Relaxed structures from a DFT study of interstitial H near the interface of Al2O3 on In-terminated InP(001)

They can include metastable forms and reference structures, such as a clean host or a free molecule. Learned potentials proposed many of the starting structures, and made any amorphous part.

A periodic cell (Al58H3In56O98P48, charge +1), relaxed in r2SCAN:
263
Lattice="11.8136 0 0 0 11.8136 0 0.3338 0.4991 31.6408" pbc="T T T"
In 0.516 0.137 0.042
In 9.008 3.043 0.092
In 11.515 6.278 0.148
O 7.875 10.855 0.099
In 2.772 3.264 0.195
In 6.044 0.048 0.394
In 8.913 9.226 0.86
In 2.937 9.056 0.975
P 4.529 4.763 1.514
P 7.443 1.764 1.655
P 10.295 4.63 1.68
P 7.321 7.482 1.749
P 1.538 1.69 1.818
P 1.356 7.389 1.839
P 10.644 10.765 1.829
P 4.56 10.612 2.017
In 6.035 3.359 3.049
In 8.995 0.32 3.165
In 11.83 3.196 3.177
In 3.064 6.053 3.205
In 8.871 6.103 3.221
In 2.928 0.222 3.343
In 5.964 8.953 3.344
In 0.037 9.1 3.284
H 3.561 2.753 3.742
P 4.396 1.958 4.581
P 7.51 10.561 4.637
P 10.372 1.773 4.74
P 1.519 4.642 4.707
P 7.406 4.676 4.744
P 10.353 7.594 4.703
P 4.413 7.569 4.777
P 1.521 10.532 4.81
In 11.828 0.252 6.199
In 8.902 3.217 6.207
In 5.939 6.136 6.235
In 11.861 6.143 6.173
In 8.933 9.079 6.206
In 2.937 3.252 6.317
In 2.982 9.062 6.262
In 6.209 11.8 6.399
P 1.496 1.7 7.708
P 7.431 1.745 7.709
P 4.47 4.687 7.734
P 10.381 4.684 7.681
P 1.491 7.605 7.71
P 7.418 7.64 7.681
P 4.455 10.569 7.712
P 10.37 10.581 7.685
In 8.922 0.234 9.199
In 2.984 0.261 9.206
In 5.927 3.204 9.211
In 11.839 3.201 9.18
In 2.978 6.153 9.197
In 8.912 6.168 9.161
In 5.955 9.082 9.209
In 11.835 9.101 9.176
P 7.438 4.693 10.633
P 1.491 10.583 10.642
P 4.464 1.726 10.668
P 10.387 1.716 10.662
P 1.49 4.69 10.652
P 4.475 7.602 10.662
P 10.382 7.619 10.661
P 7.43 10.576 10.654
In 5.98 0.27 12.134
In 2.97 3.223 12.118
In 8.921 3.229 12.116
In 2.951 9.072 12.088
In 8.901 9.086 12.137
In 11.846 0.23 12.178
In 11.846 6.148 12.175
In 5.981 6.15 12.163
P 4.457 10.548 13.482
P 1.486 1.787 13.598
P 7.454 1.778 13.58
P 4.473 4.663 13.592
P 10.388 4.651 13.649
P 1.505 7.645 13.636
P 10.338 10.559 13.629
P 7.487 7.592 13.651
In 3.025 0.257 14.916
In 5.984 9.178 14.98
In 8.91 0.309 15.086
In 5.932 3.186 15.089
In 2.994 6.128 15.064
In 11.756 9.035 15.139
In 11.83 3.197 15.199
In 8.944 6.084 15.192
P 4.606 7.592 16.444
P 1.408 10.745 16.368
P 4.629 1.473 16.452
P 7.275 10.773 16.472
P 7.42 4.579 16.648
P 1.558 4.705 16.599
P 10.399 1.649 16.676
P 10.485 7.454 16.751
In 2.969 9.127 17.453
In 8.814 9.128 17.554
In 3.033 2.933 17.66
In 6.314 6.439 17.971
In 0.327 0.416 18.195
In 8.832 2.992 18.187
O 1.477 7.961 18.348
In 6.029 0.347 18.469
In 0.477 6.165 18.477
O 7.282 8.119 18.602
O 1.489 2.027 18.778
O 7.762 1.401 19.146
O 4.424 3.311 19.149
H 9.597 4.083 19.289
O 2.641 10.16 19.301
O 8.59 10.252 19.363
O 4.284 0.679 19.749
O 3.333 5.98 19.66
Al 1.28 9.003 19.739
O 5.6 10.249 19.802
O 0.668 4.588 19.911
Al 7.108 9.302 19.925
Al 4.56 4.818 19.993
O 6.036 5.822 19.966
O 11.379 9.335 19.973
O 11.518 11.78 20.115
Al 1.083 2.909 20.238
Al 10.068 10.661 20.329
Al 3.941 10.843 20.32
O 11.698 6.94 20.62
Al 4.341 2.225 20.742
Al 7.923 1.412 20.959
O 11.365 2.463 20.997
O 6.21 2.167 21.122
Al 3.039 6.797 21.138
O 2.229 8.321 21.085
O 2.558 2.921 21.221
O 9.488 0.449 21.337
Al 0.398 5.488 21.398
O 7.114 8.235 21.386
Al 6.157 6.713 21.537
Al 10.923 8.333 21.489
O 4.711 4.009 21.581
O 9.53 9.547 21.609
O 8.487 3.056 21.694
Al 11.331 0.801 21.809
O 3.146 10.634 21.982
Al 10.213 3.253 22.128
Al 6.649 3.67 22.119
O 2.065 5.638 22.132
O 4.492 6.896 22.133
O 7.257 11.943 22.136
O 4.229 1.16 22.337
O 10.874 4.882 22.398
O 1.202 0.895 22.545
Al 3.021 4.062 22.585
O 6.871 5.435 22.55
O 9.82 7.381 22.624
Al 2.121 9.242 22.616
Al 8.429 8.567 22.679
O 0.301 9.056 22.663
Al 5.904 1.061 22.807
Al 8.903 11.514 23.013
Al 2.813 12.115 22.994
O 10.798 11.466 23.222
O 10.927 2.287 23.437
O 6.438 2.673 23.571
Al 10.191 6.016 23.643
O 1.564 3.713 23.759
O 2.841 8.089 23.78
O 4.101 4.729 23.87
O 8.499 9.98 23.863
Al 0.991 2.028 23.952
Al 3.774 6.547 23.97
O 7.568 7.701 24.022
Al 11.73 10.216 23.971
O 8.756 1.115 24.156
Al 7.163 6.015 24.247
O 1.747 10.326 24.228
O 8.876 5.189 24.444
O 2.744 1.211 24.541
O 6.083 0.431 24.581
O 11.671 6.351 24.587
Al 7.255 1.741 24.804
O 5.277 6.837 24.847
Al 1.132 5.093 24.863
Al 10.233 1.629 25.089
Al 2.362 8.967 25.245
Al 8.136 8.95 25.29
O 12.019 1.421 25.409
Al 4.992 4.518 25.375
O 6.727 4.751 25.417
O 2.568 5.943 25.384
O 10.957 9.555 25.406
O 6.328 9.563 25.579
O 9.407 7.585 25.754
Al 8.459 4.126 25.89
Al 11.326 7.756 25.865
O 10.154 3.31 25.974
Al 5.377 8.16 26.036
Al 6.046 11.236 26.045
Al 3.657 1.37 26.05
O 4.575 2.936 26.126
O 7.762 2.498 26.256
O 1.004 4.267 26.448
O 1.209 8.307 26.38
O 3.698 8.74 26.355
O 9.693 0.462 26.486
O 4.532 11.792 26.744
O 8.558 9.719 26.9
Al 10.234 10.513 26.874
Al 0.725 0.961 26.985
O 4.471 5.301 26.997
Al 2.591 5.07 27.133
Al 11.375 3.578 27.232
O 11.066 6.521 27.189
Al 9.301 6.636 27.231
O 6.538 7.451 27.233
O 12.036 11.16 27.227
O 2.364 1.422 27.302
O 8.616 5.041 27.434
O 6.905 12.077 27.398
Al 8.39 1.283 27.585
Al 2.573 8.068 27.735
Al 4.791 3.626 27.885
O 11.524 1.985 28.044
O 1.908 6.407 28.104
Al 5.532 6.313 28.242
Al 7.643 8.849 28.253
O 3.049 3.777 28.373
O 10.79 9.414 28.415
Al 12.067 6.121 28.542
O 4.136 7.53 28.529
Al 5.36 12.145 28.514
O 4.869 2.056 28.62
O 6.135 4.614 28.64
O 6.08 9.686 28.628
O 8.825 7.464 28.659
O 8.558 2.67 28.771
O 11.65 4.42 28.818
O 1.984 9.507 28.848
Al 0.394 10.348 28.755
Al 3.053 1.9 28.924
Al 7.865 4.249 28.894
O 9.195 12.112 29.029
O 3.667 11.931 29.333
Al 10.647 1.206 29.402
Al 5.156 8.545 29.551
Al 10.004 8.385 29.67
O 11.469 7.101 29.798
O 8.466 9.531 29.78
O 6.114 7.09 29.906
O 11.788 11.698 29.884
Al 3.004 10.488 29.96
Al 8.022 11.201 29.98
O 6.425 12.022 30.001
O 1.751 2.146 30.153
Al 0.572 3.482 30.155
O 8.123 4.839 30.599
O 10.923 2.463 30.717
O 4.158 9.358 30.703
H 4.336 2.924 30.918
O 1.29 4.716 31.197
O 10.368 8.416 31.43
O 2.107 10.824 31.432
In 6.799 6.219 31.611

A periodic cell (Al58H3In56O98P48, net moment 1 μB), relaxed in r2SCAN:
263
Lattice="11.8136 0 0 0 11.8136 0 0.3338 0.4991 31.6408" pbc="T T T"
In 0.444 0.163 0.002
O 7.891 10.844 0.068
In 9.038 3.074 0.19
In 2.734 3.312 0.226
In 11.52 6.277 0.158
In 6.081 0.061 0.385
In 8.903 9.215 0.896
In 2.91 9.162 0.98
P 4.58 4.765 1.448
P 7.412 1.795 1.696
P 10.276 4.697 1.738
P 1.49 1.725 1.806
P 7.24 7.546 1.777
P 10.62 10.788 1.844
P 1.348 7.449 1.856
P 4.542 10.702 2.024
In 3.382 6.339 2.921
In 5.893 3.321 3.122
In 8.935 0.303 3.199
In 11.732 3.154 3.17
In 8.789 6.17 3.24
In 11.841 9.156 3.328
In 2.95 0.376 3.371
In 6.021 9.107 3.385
H 2.111 5.253 4.203
P 4.504 1.841 4.738
P 7.365 4.675 4.737
P 10.319 7.637 4.727
P 10.309 1.767 4.773
P 4.441 7.667 4.793
P 1.532 10.61 4.798
P 7.478 10.669 4.762
P 1.229 4.443 4.989
In 5.948 0.303 6.208
In 11.81 0.271 6.215
In 8.839 3.228 6.241
In 5.93 6.152 6.226
In 8.889 9.137 6.228
In 3.004 3.154 6.322
In 11.729 6.214 6.299
In 2.962 9.139 6.277
P 1.486 1.697 7.746
P 7.397 1.748 7.741
P 4.449 4.704 7.727
P 1.483 7.646 7.724
P 7.397 7.655 7.695
P 4.474 10.621 7.702
P 10.361 10.599 7.714
P 10.303 4.688 7.753
In 2.978 0.236 9.211
In 8.887 0.259 9.191
In 5.927 3.23 9.208
In 11.826 3.21 9.193
In 2.967 6.169 9.192
In 8.852 6.191 9.207
In 5.93 9.13 9.181
In 11.823 9.128 9.198
P 4.447 1.744 10.664
P 10.37 1.722 10.675
P 1.478 4.709 10.659
P 7.4 4.71 10.682
P 4.468 7.625 10.656
P 10.365 7.636 10.678
P 1.478 10.594 10.679
P 7.416 10.588 10.663
In 5.965 0.289 12.122
In 2.96 3.233 12.112
In 8.911 3.239 12.119
In 2.946 9.075 12.092
In 8.884 9.106 12.142
In 11.829 0.248 12.187
In 5.949 6.18 12.178
In 11.832 6.163 12.178
P 4.45 10.56 13.485
P 1.478 1.801 13.606
P 7.445 1.786 13.585
P 4.454 4.675 13.603
P 1.496 7.653 13.647
P 10.324 10.571 13.645
P 10.38 4.662 13.657
P 7.477 7.609 13.665
In 3.017 0.266 14.913
In 5.975 9.195 14.982
In 8.9 0.325 15.092
In 5.924 3.197 15.083
In 2.98 6.136 15.07
In 11.749 9.046 15.139
In 11.825 3.208 15.2
In 8.933 6.093 15.192
P 4.629 1.478 16.447
P 4.6 7.601 16.445
P 1.402 10.754 16.374
P 7.273 10.78 16.482
P 1.551 4.711 16.608
P 10.397 1.661 16.683
P 7.412 4.584 16.65
P 10.481 7.459 16.754
In 2.962 9.133 17.449
In 8.814 9.133 17.554
In 3.036 2.94 17.651
In 6.308 6.448 17.966
In 0.321 0.423 18.199
In 8.831 3.006 18.186
O 1.483 7.957 18.355
In 6.035 0.352 18.46
In 0.462 6.172 18.475
O 7.285 8.121 18.603
O 1.502 2.025 18.774
O 7.776 1.398 19.14
O 4.432 3.306 19.144
H 9.592 4.101 19.289
O 2.65 10.154 19.308
O 8.604 10.245 19.372
O 4.292 0.671 19.741
O 3.357 5.979 19.66
Al 1.291 8.999 19.746
O 5.608 10.24 19.811
O 0.687 4.59 19.908
Al 7.117 9.3 19.929
Al 4.577 4.811 19.989
O 6.052 5.816 19.963
O 11.39 9.33 19.984
O 11.532 11.774 20.122
Al 1.095 2.908 20.231
Al 10.083 10.658 20.335
Al 3.954 10.836 20.32
O 11.707 6.935 20.626
Al 4.349 2.217 20.732
Al 7.938 1.399 20.951
O 11.374 2.459 20.974
O 6.222 2.154 21.111
Al 3.058 6.791 21.138
O 2.24 8.312 21.09
O 2.57 2.916 21.218
O 9.503 0.442 21.34
Al 0.418 5.483 21.396
O 7.131 8.227 21.384
Al 6.172 6.705 21.534
Al 10.937 8.33 21.496
O 4.726 3.997 21.574
O 9.543 9.549 21.622
O 8.499 3.047 21.683
Al 11.34 0.807 21.823
O 3.165 10.619 21.985
Al 10.227 3.247 22.111
Al 6.659 3.655 22.111
O 2.084 5.631 22.131
O 4.51 6.892 22.135
O 7.266 11.92 22.114
O 4.24 1.147 22.322
O 10.894 4.87 22.391
O 1.221 0.88 22.538
O 6.882 5.42 22.539
Al 3.036 4.053 22.583
O 9.833 7.374 22.623
Al 2.135 9.232 22.622
Al 8.439 8.556 22.682
O 0.314 9.048 22.671
Al 5.916 1.043 22.787
Al 8.91 11.491 23.005
Al 2.83 12.103 22.989
O 10.805 11.454 23.235
O 10.949 2.248 23.397
O 6.449 2.652 23.557
Al 10.215 6.008 23.638
O 1.578 3.701 23.754
O 2.855 8.077 23.785
O 4.119 4.718 23.863
O 8.499 9.963 23.869
Al 1.023 2.009 23.951
Al 3.788 6.535 23.971
O 7.574 7.68 24.014
Al 11.743 10.207 23.984
O 8.757 1.108 24.129
Al 7.19 5.991 24.234
O 1.764 10.317 24.231
O 8.894 5.162 24.404
O 2.761 1.213 24.527
O 6.087 0.403 24.554
O 11.696 6.334 24.579
Al 7.254 1.716 24.794
Al 1.156 5.075 24.87
O 5.283 6.805 24.865
Al 10.257 1.585 25.047
Al 8.14 8.923 25.294
Al 2.38 8.96 25.251
O 12.039 1.384 25.391
Al 5.009 4.53 25.378
O 6.754 4.725 25.398
O 2.596 5.919 25.393
O 10.97 9.529 25.409
O 6.325 9.532 25.575
O 9.424 7.548 25.732
Al 8.492 4.087 25.84
O 10.181 3.275 25.907
Al 11.349 7.739 25.86
Al 6.022 11.207 26.015
Al 3.655 1.374 26.05
O 4.592 2.933 26.114
Al 5.383 8.13 26.061
O 7.774 2.468 26.248
O 1.018 4.251 26.447
O 1.228 8.286 26.372
O 3.711 8.733 26.362
O 9.704 12.221 26.426
O 4.517 11.776 26.717
O 8.566 9.674 26.902
Al 10.244 10.477 26.889
Al 0.719 0.951 26.992
O 4.51 5.289 27.019
Al 2.614 5.058 27.148
Al 11.367 3.57 27.207
O 11.094 6.516 27.184
Al 9.329 6.606 27.218
O 6.573 7.419 27.226
O 12.038 11.145 27.231
O 2.361 1.427 27.296
O 8.697 4.982 27.381
O 6.89 12.047 27.353
Al 8.412 1.185 27.515
Al 2.58 8.062 27.747
Al 4.834 3.605 27.877
O 11.506 1.983 28.015
O 1.919 6.396 28.111
Al 5.591 6.274 28.258
Al 7.646 8.795 28.256
O 3.088 3.768 28.369
O 10.791 9.403 28.431
O 4.157 7.512 28.518
Al 5.358 12.123 28.502
O 4.882 2.034 28.606
O 6.246 4.542 28.584
Al 12.076 6.111 28.552
O 8.847 7.42 28.648
O 6.088 9.645 28.638
O 8.792 2.567 28.687
Al 7.995 4.136 28.823
O 11.647 4.41 28.795
O 1.962 9.508 28.842
Al 0.364 10.383 28.791
Al 3.056 1.905 28.925
O 9.166 12.003 28.951
O 3.668 11.92 29.311
Al 10.49 1.307 29.351
Al 5.161 8.509 29.577
Al 10.005 8.36 29.682
O 11.473 7.094 29.804
O 8.45 9.465 29.788
O 6.128 7.043 29.895
Al 2.998 10.479 29.939
O 11.694 11.761 29.861
Al 8.009 11.139 29.961
O 6.432 12.006 29.98
O 1.738 2.159 30.134
Al 0.547 3.482 30.15
O 8.318 4.74 30.465
O 10.9 2.481 30.729
O 4.138 9.348 30.702
H 4.278 2.957 30.924
O 1.251 4.742 31.175
O 10.363 8.408 31.445
O 2.064 10.855 31.379
In 6.989 6.134 31.543

A periodic cell (Al58H3In56O98P48, net moment 1 μB), relaxed in r2SCAN:
263
Lattice="11.8136 0 0 0 11.8136 0 0.3338 0.4991 31.6408" pbc="T T T"
In 8.964 3.044 0.127
O 7.892 10.845 0.066
In 11.512 6.28 0.156
In 2.75 3.396 0.251
In 6.069 0.033 0.392
In 8.907 9.222 0.902
In 2.918 9.095 0.988
P 4.47 4.856 1.555
P 7.379 1.791 1.696
P 10.188 4.699 1.686
P 1.548 1.693 1.774
P 7.238 7.571 1.79
P 10.617 10.814 1.842
P 1.318 7.434 1.862
P 4.519 10.68 2.024
In 11.491 2.906 2.86
In 5.84 3.339 3.091
In 8.893 0.285 3.201
In 3.083 6.153 3.21
In 8.753 6.177 3.261
In 11.823 9.152 3.306
In 2.954 0.345 3.408
In 5.985 9.087 3.394
H 0.897 4.013 4.252
P 4.519 1.829 4.742
P 7.329 4.675 4.734
P 10.326 7.628 4.726
P 10.309 1.773 4.777
P 4.415 7.666 4.804
P 1.526 10.581 4.804
P 7.468 10.645 4.767
P 1.73 4.891 5.009
In 5.976 0.313 6.217
In 11.844 0.277 6.209
In 8.841 3.274 6.227
In 5.928 6.187 6.236
In 8.911 9.14 6.231
In 3.095 3.19 6.349
In 11.794 6.267 6.303
In 2.997 9.152 6.302
P 1.51 1.741 7.714
P 7.431 1.769 7.737
P 10.353 4.71 7.716
P 7.418 7.672 7.702
P 4.496 10.649 7.718
P 10.381 10.62 7.709
P 4.511 4.726 7.781
P 1.508 7.69 7.769
In 2.996 0.277 9.202
In 8.91 0.277 9.191
In 5.981 3.244 9.237
In 11.848 3.23 9.183
In 2.99 6.186 9.211
In 8.895 6.208 9.19
In 5.952 9.148 9.189
In 11.84 9.168 9.221
P 10.396 1.742 10.672
P 4.472 1.765 10.669
P 1.494 4.722 10.662
P 7.453 4.735 10.69
P 4.493 7.645 10.667
P 10.385 7.657 10.681
P 1.504 10.635 10.684
P 7.438 10.608 10.665
In 5.982 0.302 12.126
In 2.979 3.249 12.117
In 8.943 3.253 12.129
In 2.963 9.098 12.092
In 8.899 9.121 12.146
In 11.847 0.272 12.196
In 5.978 6.196 12.178
In 11.849 6.179 12.18
P 4.467 10.575 13.49
P 1.497 1.82 13.615
P 7.463 1.8 13.585
P 4.476 4.692 13.601
P 1.513 7.671 13.645
P 10.341 10.588 13.645
P 10.402 4.678 13.666
P 7.495 7.624 13.672
In 3.03 0.277 14.916
In 5.986 9.205 14.988
In 8.912 0.335 15.095
In 5.939 3.208 15.083
In 2.995 6.149 15.067
In 11.761 9.057 15.14
In 11.84 3.221 15.209
In 8.947 6.105 15.197
P 4.642 1.49 16.448
P 4.61 7.611 16.448
P 1.414 10.763 16.374
P 7.284 10.79 16.485
P 1.568 4.724 16.609
P 10.407 1.671 16.685
P 7.425 4.593 16.651
P 10.494 7.47 16.756
In 2.968 9.139 17.454
In 3.041 2.944 17.649
In 8.82 9.138 17.555
In 6.314 6.45 17.967
In 0.325 0.424 18.199
In 8.837 3.009 18.192
O 1.486 7.964 18.355
In 6.037 0.357 18.461
In 0.473 6.175 18.477
O 7.291 8.123 18.602
O 1.504 2.028 18.77
O 7.778 1.401 19.14
O 4.433 3.307 19.145
H 9.59 4.105 19.299
O 2.647 10.159 19.312
O 8.602 10.248 19.374
O 4.292 0.67 19.739
O 3.347 5.975 19.663
Al 1.29 9.002 19.747
O 5.606 10.239 19.809
O 0.683 4.588 19.906
Al 7.116 9.301 19.928
Al 4.572 4.811 19.991
O 6.045 5.819 19.961
O 11.387 9.328 19.984
O 11.53 11.773 20.121
Al 1.093 2.907 20.229
Al 10.082 10.658 20.335
Al 3.954 10.836 20.322
O 11.706 6.933 20.624
Al 4.347 2.216 20.731
Al 7.935 1.397 20.951
O 11.372 2.457 20.972
O 6.219 2.15 21.109
Al 3.051 6.788 21.141
O 2.237 8.311 21.09
O 2.566 2.912 21.216
O 9.501 0.439 21.339
Al 0.412 5.479 21.396
O 7.125 8.225 21.382
Al 6.166 6.704 21.535
Al 10.933 8.327 21.494
O 4.722 3.994 21.575
O 9.539 9.549 21.622
O 8.495 3.043 21.684
Al 11.336 0.805 21.824
O 3.163 10.615 21.987
Al 10.223 3.243 22.109
Al 6.654 3.651 22.112
O 2.077 5.626 22.132
O 4.504 6.886 22.136
O 7.262 11.914 22.11
O 4.236 1.144 22.32
O 10.888 4.867 22.39
O 1.217 0.875 22.535
O 6.875 5.416 22.537
Al 3.029 4.048 22.582
O 9.827 7.37 22.617
Al 2.131 9.228 22.624
Al 8.434 8.552 22.679
O 0.31 9.043 22.669
Al 5.912 1.035 22.784
Al 8.907 11.482 23.002
Al 2.826 12.099 22.986
O 10.802 11.447 23.234
O 10.943 2.24 23.393
O 6.442 2.643 23.555
Al 10.203 6.004 23.635
O 1.57 3.694 23.751
O 2.849 8.07 23.785
Al 1.017 2.002 23.95
O 4.11 4.709 23.866
O 8.492 9.957 23.867
Al 3.78 6.527 23.975
O 7.568 7.674 24.01
Al 11.738 10.199 23.983
O 8.752 1.098 24.125
Al 7.174 5.987 24.234
O 1.757 10.308 24.233
O 8.883 5.155 24.398
O 2.755 1.204 24.526
O 6.081 0.392 24.553
O 11.684 6.328 24.576
Al 7.248 1.705 24.79
Al 1.143 5.069 24.865
O 5.28 6.802 24.861
Al 10.25 1.576 25.045
Al 2.372 8.949 25.252
Al 8.132 8.915 25.291
O 12.032 1.374 25.387
Al 5.002 4.507 25.377
O 6.743 4.714 25.391
O 2.581 5.914 25.388
O 10.961 9.519 25.405
O 6.318 9.522 25.577
O 9.415 7.541 25.729
Al 8.484 4.077 25.831
O 10.173 3.264 25.904
Al 11.34 7.729 25.86
Al 6.018 11.197 26.017
Al 3.647 1.356 26.05
O 4.586 2.911 26.113
Al 5.375 8.12 26.064
O 7.767 2.458 26.242
O 1.005 4.241 26.44
O 1.218 8.275 26.372
O 3.702 8.72 26.362
O 9.696 12.211 26.424
O 4.511 11.761 26.719
O 8.556 9.666 26.9
Al 10.235 10.466 26.885
Al 0.71 0.936 26.987
O 4.491 5.272 27.008
Al 2.599 5.046 27.142
Al 11.358 3.557 27.207
O 11.082 6.503 27.182
Al 9.317 6.597 27.214
O 6.563 7.403 27.227
O 12.032 11.13 27.224
O 2.352 1.407 27.294
O 8.682 4.976 27.368
O 6.882 12.037 27.359
Al 8.405 1.178 27.515
Al 2.573 8.045 27.745
Al 4.813 3.587 27.873
O 11.496 1.967 28.009
O 1.906 6.382 28.11
Al 5.578 6.256 28.257
Al 7.637 8.786 28.254
O 3.067 3.752 28.359
O 10.784 9.389 28.424
O 4.147 7.492 28.516
Al 5.345 12.11 28.507
O 4.862 2.02 28.613
O 6.223 4.524 28.566
Al 12.062 6.099 28.551
O 8.838 7.414 28.644
O 6.075 9.624 28.638
O 8.763 2.56 28.681
Al 7.969 4.127 28.799
O 11.643 4.396 28.796
O 1.96 9.488 28.842
Al 0.364 10.359 28.779
Al 3.038 1.89 28.924
O 9.165 11.997 28.953
O 3.654 11.9 29.319
Al 10.504 1.278 29.354
Al 5.156 8.482 29.578
Al 9.993 8.353 29.68
O 11.459 7.083 29.802
O 8.442 9.46 29.784
O 6.111 7.012 29.904
Al 2.997 10.453 29.948
O 11.7 11.735 29.854
Al 8.004 11.134 29.961
O 6.421 11.989 29.984
O 1.717 2.137 30.126
Al 0.538 3.47 30.156
O 8.288 4.739 30.428
O 10.886 2.465 30.726
O 4.139 9.321 30.706
H 4.248 3.041 30.9
O 1.227 4.731 31.192
O 10.359 8.412 31.443
O 2.065 10.808 31.392
In 0.806 0.631 31.624
In 6.964 6.124 31.578
